Calculated properties

With transition-state theory on optB88-vdW//r2SCAN+rVV10, we obtain for the reaction O-H* + GaCl3 → O-GaCl2* + HCl on amorphous SiO2 with 4.1×10¹⁴ OH/cm² (1.45 nm² supercell, gas pressure 10 Pa) (remark: not checked against measurements; one patch of a glass that a learned potential made; the reference surface relaxed to a lower form; the slab has a lower form) an E_a for desorption of the gaseous product (Arrhenius, 250 °C) of 0.30 eV and a log10[k_des(product) (s⁻¹)] at 250 °C of 12.6.
With transition-state theory on r2SCAN+rVV10, we obtain for the reaction O-H* + HfCl4 → O-HfCl3* + HCl on hydroxylated hexagonal La2O3(0001) (10.0 OH/nm²) (1.20 nm² supercell, gas pressure 10 Pa) (remark: not checked against measurements; other bonds change too; the slab has a lower form; the surface has many forms, and lower ones may exist; with estimated vibrations) an E_a for desorption of the gaseous product (Arrhenius, 250 °C) of 0.52 eV, a log₁₀ of the Arrhenius prefactor for desorption of the gaseous reaction product, in s⁻¹, at 250 °C of 17.2 and a log10[k_des(product) (s⁻¹)] at 250 °C of 12.2.
Calculations on the reaction OH* + aniline → NHPh* + H2O on amorphous HfO2 with 6.7×10¹⁴ OH/cm² (1.19 nm² supercell, gas pressure 10 Pa) with transition-state theory on rev-vdW-DF2//r2SCAN+rVV10 (remark: not checked against measurements; one patch of a glass that a learned potential made) yield an E_a for desorption of the gaseous product (Arrhenius, 250 °C) of 0.51 eV and a log10[k_des(product) (s⁻¹)] at 250 °C of 11.4.
With transition-state theory on HSE06-D3(BJ)//r2SCAN+rVV10, we obtain for the reaction AcOH* → AcOH at a full inhibitor layer of acetic acid (bound by AcOH + OH* → C2H3O2* + H2O; 3.9 per nm²) on amorphous Ta2O5 with 4.7×10¹⁴ OH/cm² (lateral cell area: 1.27 nm²) (remark: r2SCAN+rVV10 missed its lab check on layers' densities and losses; one patch of a glass that a learned potential made; the slab has a lower form; with estimated vibrations) an E_a for desorption of the gaseous product (Arrhenius, 250 °C) of 0.42 eV and a log10[k_des(product) (s⁻¹)] at 250 °C of 12.2.
Calculations on the reaction O-H* + MoO2Cl2 → O-MoO2Cl* + HCl at a full inhibitor layer of acetic acid (bound by AcOH + OH* → C2H3O2* + H2O; 5.7 per nm²), less one molecule per cell, on wurtzite CoO(0001) with 5.7 bridging OH per nm² (a model of cobalt's native oxide) (1.40 nm² cell, gas at 10 Pa) with transition-state theory on rev-vdW-DF2//r2SCAN+rVV10 (remark: not checked against measurements; this method nearly closes the oxide's gap; with estimated vibrations) yield an E_a for desorption of the gaseous product (Arrhenius, 400 °C) of 0.39 eV and a log10[k_des(product) (s⁻¹)] at 400 °C of 12.1.
Calculations on the reaction [C2H5O]* + Ru(tmm)(CO)3 → [C2H5O]Ru(tmm)(CO)2* + CO (Ru(tmm)(CO)3 = tricarbonyl(trimethylenemethane)ruthenium) at a full inhibitor layer of ethanol (bound by EtOH → C2H5O* + ½ H2; 5.7 per nm²), less one molecule per cell, on clean ruthenium (0001) surface (1.57 nm² supercell, gas pressure 10 Pa) with transition-state theory on optB88-vdW//r2SCAN+rVV10 (remark: not checked against measurements; with estimated vibrations) yield an E_a for desorption of the gaseous product (Arrhenius, 250 °C) of 0.39 eV and a log10[k_des(product) (s⁻¹)] at 250 °C of 10.9.
With transition-state theory on ωB97M-V//r2SCAN+rVV10, we obtain for the reaction N-H* + HfCpCl3 → N-Hf(C5H5)Cl2* + HCl (HfCpCl3 = trichloro(cyclopentadienyl)hafnium) on amorphous Si3N4 with 4.3 NH2 and 4.3 NH per 100 Å² of surface (1.16 nm² supercell, gas pressure 10 Pa) (remark: not checked against measurements; its edge-sharing tetrahedra may be unusually reactive; one patch of a glass that a learned potential made; the adsorbed by-product has given its proton to another atom; the slab has a lower form) an E_a for desorption of the gaseous product (Arrhenius, 250 °C) of 0.46 eV and a log10[k_des(product) (s⁻¹)] at 250 °C of 12.1.
With transition-state theory on optB88-vdW//r2SCAN+rVV10, we obtain for the reaction C6H6N* + H* → aniline at a full inhibitor layer of aniline (bound by aniline + OH* → C6H6N* + H2O; 4.2 per nm²) on Cu2O(100) slab with 5.6 bridge-bonded OH per nm² (native Cu oxide model) (lateral cell area: 1.43 nm²) (remark: r2SCAN+rVV10 missed its lab check on layers' densities and losses) an E_a for desorption of the gaseous product (Arrhenius, 250 °C) of 1.77 eV and a log10[k_des(product) (s⁻¹)] at 250 °C of 1.4.
Calculations on the reaction N-H* + GeCl4 → N-GeCl3* + HCl on amorphous Si2N2O with 1.7 NH2, 3.4 OH and 3.4 NH per nm² (1.18 nm² cell, gas at 10 Pa) with transition-state theory on HSE06-D3(BJ)//r2SCAN+rVV10 (remark: not checked against measurements; its edge-sharing tetrahedra may be unusually reactive; one patch of a glass that a learned potential made; the slab has a lower form) yield an E_a for desorption of the gaseous product (Arrhenius, 250 °C) of 0.35 eV and a log10[k_des(product) (s⁻¹)] at 250 °C of 11.7.
With transition-state theory on rev-vdW-DF2//r2SCAN+rVV10, we obtain for the reaction CHO2* → H* + CO2 at a full inhibitor layer of HCOOH (bound by HCOOH → CHO2* + ½ H2; 7.4 per nm²) on clean tungsten (110) surface (lateral cell area: 1.48 nm²) (remark: r2SCAN+rVV10 missed its lab check on layers' densities and losses) an E_a for desorption of the gaseous product (Arrhenius, 250 °C) of 1.25 eV and a log10[k_des(product) (s⁻¹)] at 250 °C of 5.1.
With transition-state theory on HSE06-D3(BJ)//r2SCAN+rVV10, we obtain for the reaction Ru(tmm)(CO)3 → Ru(tmm)(CO)2* + CO (Ru(tmm)(CO)3 = tricarbonyl(trimethylenemethane)ruthenium) at a full inhibitor layer of acetic acid (bound by AcOH + OH* → C2H3O2* + H2O; 4.1 per nm²) on amorphous MoO3 with 4.1 OH per nm² (a model of molybdenum's native oxide) (1.46 nm² cell, gas at 10 Pa) (remark: not checked against measurements; a structure isn't fully relaxed; one patch of a glass that a learned potential made; the reference layer relaxed to a lower form; with estimated vibrations) an E_a for desorption of the gaseous product (Arrhenius, 250 °C) of 0.20 eV and a log10[k_des(product) (s⁻¹)] at 250 °C of 12.0.
Calculations on the reaction C4H9O2* + H2O → C4H10O2 + OH* at a full inhibitor layer of butanal (bound by butanal + H* → C4H9O*; 3.0 per nm²) on hydroxylated monoclinic ZrO2(-111), with 4.5 bridging OH per nm² (1.33 nm² cell, gas at 10 Pa) with transition-state theory on ωB97M-V//r2SCAN+rVV10 (remark: r2SCAN+rVV10 missed its lab check on layers' densities and losses) yield an E_a for desorption of the gaseous product (Arrhenius, 250 °C) of 1.52 eV and a log10[k_des(product) (s⁻¹)] at 250 °C of 4.2.